DFT results

[HSE06 ΔSCF on r2SCAN+rVV10 geometries] dried amorphous SiO2, with strained, exposed Si and 1.4 free OH per nm², N atom (bonded to 2 C and Si) of intact adsorbed SiMe2(NMe2)2, coverage 0.69 per nm² (remark: its lab check passed, but had no case like this; one small patch, and a learned potential made the glass; the surface is metastable, as it has a lower form): N 1s XPS binding energy referred to the vacuum level of the surface before adsorption and calibrated to a single measured peak = 405.07 eV
[HSE06 ΔSCF on r2SCAN+rVV10 geometries] bare β-Si3N4(0001), surface N atom (bonded to H and 2 Si; 0.3 Å below the adsorbate-free surface's top heavy atom) beside reacted HCl (split into Cl (on Si) and H (on N)), coverage 0.67 per nm² (remark: its lab check passed, but had no case like this; the surface is metastable, as it has a lower form; other products may be lower): N 1s XPS binding energy referred to the vacuum level of the surface before adsorption and calibrated to a single measured peak = 403.56 eV, N 1s relative binding energy (substrate line set to zero) = 0.90 eV
[PBEsol ΔSCF on r2SCAN+rVV10 geometries] aminated m-HfO2(001) with 3.8 bridging NH2/nm² and 3.8 bridging OH/nm², N atom (in C6H18HfN3; bonded to 2 C and Hf, and to Hf of the surface) of the adsorbed product of the step N-H* + Hf(NMe2)4 → N-Hf(NMe2)3* + HNMe2, adsorbate coverage of 0.95 per nm² (remark: its lab check passed, but had no case like this; the surface is metastable, as it has a lower form; the product may have lower forms): N 1s XPS binding energy referred to the vacuum level of the surface before adsorption and calibrated to a single measured peak = 402.36 eV
[RPBE ΔSCF on r2SCAN+rVV10 geometries] (2×2)-O_hcp/Ru(0001) at θ_O = 0.25, N atom (bonded to 2 C and Zr, and to Ru of the surface) of intact adsorbed ZrCp(NMe2)3, adsorbate coverage of 0.99 per nm² (remark: its lab check passed, but had no case like this): Fermi-referenced N 1s XPS binding energy calibrated to a single measured peak = 398.00 eV
[r2SCAN ΔSCF on r2SCAN+rVV10 geometries] Si(100)-(2×1):H,NH2 with one of each on every dimer and all NH2 along the same edge of the row, N atom (in C9H24HfN3; bonded to 2 C and Hf; one of 3 alike) of the adsorbed product of the step N-H* + Hf(NEtMe)4 → N-Hf(NEtMe)3* + HNEtMe, adsorbate coverage of 0.85 per nm² (remark: its lab check passed, but had no case like this; the product may have lower forms): N 1s XPS binding energy referred to the vacuum level of the surface before adsorption and calibrated to a single measured peak = 401.47 eV
[RPBE ΔSCF on r2SCAN+rVV10 geometries] bare Mo(110), N atom (bonded to 2 C, and to 2 Mo of the surface) of intact adsorbed imidazole, coverage 0.89 per nm² (remark: its lab check passed, but had no case like this): Fermi-referenced N 1s XPS binding energy calibrated to a single measured peak = 398.48 eV
[RPBE ΔSCF on r2SCAN+rVV10 geometries] bare RuAl(110) surface, N atom (bonded to 3 C, and to Ru of the surface) of intact adsorbed NMe3, adsorbate coverage of 1.00 per nm² (remark: its lab check passed, but had no case like this): Fermi-referenced N 1s XPS binding energy calibrated to a single measured peak = 400.19 eV
[PBEsol ΔSCF on r2SCAN+rVV10 geometries] bare TiN(100) surface, surface N atom (bonded to 5 Ti, and to Si of the adsorbate; 0.3 Å above the adsorbate-free surface's top heavy atom) beside intact adsorbed SiCl4, adsorbate coverage of 0.86 per nm² (remark: its lab check passed, but had no case like this; at best metastable, as a reacted form is lower): Fermi-referenced N 1s XPS binding energy calibrated to a single measured peak = 397.78 eV, N 1s relative binding energy (substrate line set to zero) = 0.35 eV